clean (110) facet of W, triisobutylaluminium adsorbed on a full inhibitor layer of (dimethylamino)trimethylsilane (bound by SiMe3(NMe2) → SiC5H14N* + ½ H2; 2.0 per nm²), less one molecule per cell,, 1.48 nm² cell
functional: transition-state theory on r2SCAN+rVV10
remark: not checked against measurements; with estimated vibrations
activation energy for molecular desorption from the Arrhenius equation at 250 °C: 2.11 eV
log10 of the pre-exponential factor for molecular desorption in s⁻¹ at 250 °C: 20.7
log10 of the first-order rate constant for molecular desorption in s⁻¹ at 150 °C: -4.4
log10 of the first-order rate constant for molecular desorption in s⁻¹ at 250 °C: 0.4
log10 of the first-order rate constant for molecular desorption in s⁻¹ at 350 °C: 3.7

clean (0001) facet of Ru, reaction [C4H9S]* + AlEt3 → Et* + [C4H9S]AlEt2 (AlEt3 = triethylaluminium) at a full inhibitor layer of butanethiol (bound by BuSH → C4H9S* + ½ H2; 5.7 per nm²), 1.57 nm² cell, gas at 10 Pa
functional: transition-state theory on optB88-vdW//r2SCAN+rVV10
remark: not checked against measurements; from a constrained structure, not a true saddle; with estimated vibrations
k_B T² d ln k/dT for the reaction from the adsorbed state at 250 °C: 3.49 eV
log10(k/s⁻¹) from the adsorbed state at 250 °C: -22.9
base-10 logarithm of the reactive sticking coefficient, 250 °C: -34.8

amorphous HfO2 with 6.7 OH per nm², reaction O-H* + Mo(NMe2)4 → O-Mo(NMe2)3* + HNMe2 (Mo(NMe2)4 = tetrakis(dimethylamido)molybdenum), 1.19 nm² cell, gas at 10 Pa
functional: transition-state theory on optB88-vdW//r2SCAN+rVV10
remark: r2SCAN+rVV10 missed its lab check on sticking probabilities; a spin crossing wasn't calculated; its electronic state is in doubt; one patch of a glass that a learned potential made; the path was followed in a higher electronic state
log10(k_rev/s⁻¹) at 250 °C: 5.4
base-10 logarithm of the reactive sticking coefficient, 250 °C: -0.1

amorphous Al2O3 film surface with an areal OH density of 7.2/nm², reaction [C8H17O3P]H* + MoCl5 → [C8H17O3P]MoCl4* + HCl at a full inhibitor layer of octylphosphonic acid (bound by OctPO3H2 → OctPO3H2*; 4.5 per nm²), less one molecule per cell,, 1.11 nm² cell, gas at 10 Pa
functional: transition-state theory on HSE06-D3(BJ)//r2SCAN+rVV10
remark: not checked against measurements; from a constrained structure, not a true saddle; one patch of a glass that a learned potential made; the products lie above the transition state; the reference layer relaxed to a lower form; the slab has a lower form; with estimated vibrations
k_B T² d ln k/dT for the reaction from the adsorbed state at 400 °C: 0.34 eV
log10(k/s⁻¹) from the adsorbed state at 400 °C: 7.8
base-10 logarithm of the reactive sticking coefficient, 400 °C: -1.6

bare TiN(100), reaction Ru(cymene)(chd) → Ru(chd)* + cymene* (Ru(cymene)(chd) = (1,3-cyclohexadiene)(p-cymene)ruthenium) at a full inhibitor layer of aniline (bound by aniline → C6H6N* + ½ H2; 4.5 per nm²), less one molecule per cell,, 1.78 nm² cell
functional: rev-vdW-DF2//r2SCAN+rVV10
remark: not checked against measurements; from a constrained structure, not a true saddle; the inhibitors move aside, over an unknown barrier
transition-state energy relative to the separated reactants: 4.78 eV
TS energy on the inhibited surface relative to that on the uninhibited surface, each at its best site: 4.76 eV

H-terminated Si0.5Ge0.5(100)-(2×1) (one H per dimer atom), reaction Ge-H* + GeCl4 → Ge-Cl* + GeHCl3, 1.22 nm² cell
functional: rev-vdW-DF2//r2SCAN+rVV10
remark: r2SCAN+rVV10 missed its lab check on barriers; a lower path may exist; one random arrangement of the alloy
barrier height measured from the adsorbed state: 0.97 eV
transition-state energy relative to the separated reactants: 0.65 eV

amorphous Si3N4 with surface densities of 4.3 NH2 and 4.3 NH per nm², tris(acetylacetonato)rhodium adsorbed, 2.33 nm² cell
functional: r2SCAN+rVV10
remark: not checked against measurements; one patch of a glass that a learned potential made; the slab has a lower form
adsorption energy of the intact molecule, negative when bound: -1.10 eV

clean (110) facet of Mo, reaction MoF6 → MoF4* + F* + F* at a full inhibitor layer of ethanol (bound by EtOH → C2H5O* + ½ H2; 5.9 per nm²), 1.54 nm² cell
functional: r2SCAN+rVV10
remark: not checked against measurements; the inhibitors move aside, over an unknown barrier
ΔE_rxn (separated reactants → adsorbed products): -4.24 eV

amorphous MoO3 with 4.1 OH per nm² (a model of molybdenum's native oxide), carrying the product of Ru(PhEt)(Et-chd) → Ru(PhEt)* + Et-chd, reaction Ru(PhEt)* + H2 → Ru(H2)* + PhEt, 1.46 nm² cell
functional: HSE06-D3(BJ)//r2SCAN+rVV10
remark: not checked against measurements; a lower path may exist; a structure isn't fully relaxed; from a constrained structure, not a true saddle; includes a rearrangement of the surface; its electronic state is in doubt; one patch of a glass that a learned potential made; the precursor's own reaction is doubtful
barrier height measured from the adsorbed state: 1.20 eV

disordered RuO2 layer on Ru(0001), with 3.8 OH per nm² (a model of ruthenium's native oxide), carrying the product of O-H* + MoOCl4 → O-MoOCl3* + HCl, reaction MoOCl3* + H2 → MoHCl3(OH)*, 1.57 nm² cell, gas at 10 Pa
functional: transition-state theory on rev-vdW-DF2//r2SCAN+rVV10
remark: not checked against measurements; its electronic state is in doubt; one patch of a glass that a learned potential made; with estimated vibrations
log10(k/s⁻¹) from the adsorbed state at 250 °C: -0.5

clean (111) facet of Rh, reaction Ru(EtCp)2 → C14H17Ru* + H* (by C-H scission; Ru(EtCp)2 = bis(ethylcyclopentadienyl)ruthenium) at a full inhibitor layer of butanethiol (bound by BuSH → C4H9S* + ½ H2; 7.0 per nm²), 0.99 nm² cell, gas at 10 Pa
functional: transition-state theory on rev-vdW-DF2//r2SCAN+rVV10
remark: not checked against measurements; a surface atom is drawn up, over an unknown barrier; from a constrained structure, not a true saddle; its electronic state is in doubt; r2SCAN+rVV10's magnetism here may be an artefact; the final products' energy is unknown; with estimated vibrations
log10 of the net rate per site in s⁻¹ at 150 °C, ignoring competing reactions: -57.1
log10 of the net rate per site in s⁻¹ at 250 °C, ignoring competing reactions: -46.5
log10 of the net rate per site in s⁻¹ at 350 °C, ignoring competing reactions: -39.2

clean (111) facet of Cu, reaction Cu(dmap)2 → Cu(dmap)* + dmap* (Cu(dmap)2 = bis(1-dimethylamino-2-propoxo)copper), 1.48 nm² cell, gas at 10 Pa
functional: transition-state theory on rev-vdW-DF2//r2SCAN+rVV10
remark: this method missed its lab check on sticking probabilities; a higher saddle may lie on the way; a lower, reacted state exists; the product can fall back, so it assumes a further step that takes 1 s
log10 of the net rate per site in s⁻¹ at 150 °C, ignoring competing reactions: 3.3
log10 of the net rate per site in s⁻¹ at 250 °C, ignoring competing reactions: 2.6
log10 of the net rate per site in s⁻¹ at 350 °C, ignoring competing reactions: 2.1
log10 of the net rate per site in s⁻¹ at 450 °C, ignoring competing reactions: 1.6

native cobalt oxide, modelled as wurtzite CoO(0001) with 5.7 bridging OH/nm², reaction Mo(PhEt)2 → Mo(PhEt)* + PhEt (Mo(PhEt)2 = bis(ethylbenzene)molybdenum), 1.40 nm² cell
functional: rev-vdW-DF2//r2SCAN+rVV10
remark: r2SCAN+rVV10 missed its lab check on barriers; a lower path may exist; this method nearly closes the oxide's gap
barrier height measured from the adsorbed state: 0.82 eV
transition-state energy relative to the separated reactants: -0.08 eV

clean (111) facet of Ir, tetrakis(dimethylamido)hafnium adsorbed on a full inhibitor layer of aniline (bound by aniline → aniline*; 1.3 per nm²), 1.59 nm² cell
functional: transition-state theory on optB88-vdW//r2SCAN+rVV10
remark: not checked against measurements; with estimated vibrations
activation energy for molecular desorption from the Arrhenius equation at 250 °C: 1.25 eV
log10 of the first-order rate constant for molecular desorption in s⁻¹ at 150 °C: 4.2
log10 of the first-order rate constant for molecular desorption in s⁻¹ at 250 °C: 7.0
log10 of the first-order rate constant for molecular desorption in s⁻¹ at 350 °C: 9.0

clean CoSi2(111) whose top three atomic planes are Si, Co and Si, in that order, RuO4 adsorbed, 1.10 nm² cell
functional: r2SCAN+rVV10
shortest adsorbate–surface O–Si distance (O of the adsorbate, Si of the surface): 1.67 Å
shortest adsorbate–surface O–Co distance (O of the adsorbate, Co of the surface): 2.15 Å
adsorption-induced elongation of the molecule's longest-stretched Ru-O bond: 18 %
net Bader charge of the adsorbed molecule: -2.90 e

hydroxylated hexagonal La2O3(0001), with 10.0 OH per nm², HfCl4 adsorbed on a full inhibitor layer of aniline (bound by aniline + OH* → C6H6N* + H2O; 3.3 per nm²), less one molecule per cell,, 1.20 nm² cell
functional: r2SCAN+rVV10
remark: not checked against measurements; the slab has a lower form; the surface has many forms, and lower ones may exist
adsorption energy of the intact molecule, negative when bound: -1.74 eV

SiO2(101) (α-cristobalite, NH2 coverage 4.9 nm⁻²), tricarbonyl(trimethylenemethane)ruthenium adsorbed, 1.63 nm² cell
functional: transition-state theory on rev-vdW-DF2//r2SCAN+rVV10
remark: not checked against measurements; the slab has a lower form; the surface is metastable, as it has a lower form
log10 of the first-order rate constant for molecular desorption in s⁻¹ at 150 °C: 12.7

hydroxylated wurtzite ZnO(0001) (5.6 bridging OH/nm²), reaction Ru(EtCp)2 → Ru(EtCp)* + EtCp* (Ru(EtCp)2 = bis(ethylcyclopentadienyl)ruthenium) at a full inhibitor layer of aniline (bound by aniline + OH* → C6H6N* + H2O; 4.9 per nm²), 1.44 nm² cell, gas at 10 Pa
functional: transition-state theory on rev-vdW-DF2//r2SCAN+rVV10
remark: not checked against measurements; from a constrained structure, not a true saddle; the final products' energy is unknown; the polar slab has an unscreened field; with estimated vibrations
log10 of the net rate per site in s⁻¹ at 150 °C, ignoring competing reactions: -107.5
log10 of the net rate per site in s⁻¹ at 250 °C, ignoring competing reactions: -87.1
log10 of the net rate per site in s⁻¹ at 350 °C, ignoring competing reactions: -73.2

clean (111) facet of Pt, reaction Ru(EtCp)(dmpd) → C14H19Ru* + H* (by C-H scission; Ru(EtCp)(dmpd) = (2,4-dimethylpentadienyl)(ethylcyclopentadienyl)ruthenium), 1.07 nm² cell
functional: r2SCAN+rVV10
remark: this method missed its lab check on barriers; a higher saddle may lie on the way; crowded by its periodic images; its electronic state is in doubt; the adsorbed molecule has a nearly broken bond
barrier height measured from the adsorbed state: 0.91 eV

bare Co(0001), reaction [C5H7O2]* + CoCp(CO)2 → [C5H7O2]Co(C5H5)(CO)* + CO (CoCp(CO)2 = dicarbonyl(cyclopentadienyl)cobalt) at a full inhibitor layer of acetylacetone (enol) (bound by Hacac → C5H7O2* + ½ H2; 2.7 per nm²), 1.47 nm² cell, gas at 10 Pa
functional: transition-state theory on optB88-vdW//r2SCAN+rVV10
remark: not checked against measurements; a higher saddle may lie on the way; no saddle was found; the products lie above the transition state; with estimated vibrations
log10 of the net rate per site in s⁻¹ at 150 °C, ignoring competing reactions: -16.8
log10 of the net rate per site in s⁻¹ at 250 °C, ignoring competing reactions: -13.9
log10 of the net rate per site in s⁻¹ at 350 °C, ignoring competing reactions: -11.8

bare ruthenium(0001) versus amorphous InGaZnO4, OH coverage 6.9 nm⁻², initial uptake of bis(cyclopentadienyl)ruthenium with no inhibitor, precursor at 10 Pa
functional: transition-state theory on r2SCAN+rVV10 (no better than guessing on published processes)
remark: this method missed its lab check on sticking probabilities; first steps on ideal surfaces, not a film's selectivity; one patch of a glass that a learned potential made; the slab has a lower form; this approach missed its lab check on selectivity; uptake on Ru(0001) may be too high
log10 of the uptake rate ratio of Ru(0001) to InGaZnO4 at 150 °C: 16.5
log10 of the uptake rate ratio of Ru(0001) to InGaZnO4 at 250 °C: 13.9
log10 of the uptake rate ratio of Ru(0001) to InGaZnO4 at 350 °C: 12.3

amorphous Ta2O5 film surface with an areal OH density of 4.7/nm², reaction [C4H10O3P]* + Ru(tmm)(CO)3 → [C4H10O3P]Ru(tmm)(CO)2* + CO (Ru(tmm)(CO)3 = tricarbonyl(trimethylenemethane)ruthenium) at a full inhibitor layer of butylphosphonic acid (bound by BuPO3H2 + OH* → PC4H10O3* + H2O; 4.7 per nm²), 1.27 nm² cell, gas at 10 Pa
functional: transition-state theory on HSE06-D3(BJ)//r2SCAN+rVV10
remark: not checked against measurements; a higher saddle may lie on the way; from a constrained structure, not a true saddle; one patch of a glass that a learned potential made; the separated products may be too high; the slab has a lower form; with estimated vibrations
log10 of the net rate per site in s⁻¹ at 150 °C, ignoring competing reactions: -30.5
log10 of the net rate per site in s⁻¹ at 250 °C, ignoring competing reactions: -24.8
log10 of the net rate per site in s⁻¹ at 350 °C, ignoring competing reactions: -21.0

θ-phase TaN(0001) capped by one monolayer of NH in the next N positions, reaction Mo(CO)6 → Mo(CO)5* + CO, 0.89 nm² cell
functional: rev-vdW-DF2//r2SCAN+rVV10
remark: r2SCAN+rVV10 missed its lab check on barriers; a structure isn't fully relaxed; its electronic state is in doubt
barrier height measured from the adsorbed state: 1.36 eV
transition-state energy relative to the separated reactants: 1.01 eV

bare C54-TiSi2(001), H2O adsorbed on a full inhibitor layer of bis(dimethylamino)dimethylsilane (bound by SiMe2(NMe2)2 → SiC4H12N* + C2H6N*; 1.3 per nm²), 1.57 nm² cell
functional: transition-state theory on r2SCAN+rVV10
remark: this method missed its lab check on layers' densities and losses; the slab has a lower form
activation energy for molecular desorption from the Arrhenius equation at 250 °C: 0.69 eV
log10 of the pre-exponential factor for molecular desorption in s⁻¹ at 250 °C: 15.8
log10 of the first-order rate constant for molecular desorption in s⁻¹ at 150 °C: 7.5
log10 of the first-order rate constant for molecular desorption in s⁻¹ at 250 °C: 9.1
log10 of the first-order rate constant for molecular desorption in s⁻¹ at 350 °C: 10.2
log10 of the first-order rate constant for molecular desorption in s⁻¹ at 450 °C: 10.9

4H-SiC(0001) with each outermost Si atom capped by a single OH, (1-ethyl-1,4-cyclohexadiene)(ethylbenzene)ruthenium adsorbed, 0.98 nm² cell
functional: transition-state theory on HSE06-D3(BJ)//r2SCAN+rVV10
remark: not checked against measurements; crowded by its periodic images; on the hexagonally stacked one of this polytype's two terraces
activation energy for molecular desorption from the Arrhenius equation at 250 °C: 0.82 eV
log10 of the first-order rate constant for molecular desorption in s⁻¹ at 150 °C: 8.3
log10 of the first-order rate constant for molecular desorption in s⁻¹ at 250 °C: 10.2
log10 of the first-order rate constant for molecular desorption in s⁻¹ at 350 °C: 11.4
log10 of the first-order rate constant for molecular desorption in s⁻¹ at 450 °C: 12.3